Simulation summary

PdNb₂S₄Se₂ (C2/m, No. 12), ultrathin sheet, 2-layer slab by vdW-DF3-opt2 => work function 5.57 eV
L12 TaRh₃ (111) surface, d_slab = 13.3 Å by r2SCAN => work function 4.95 eV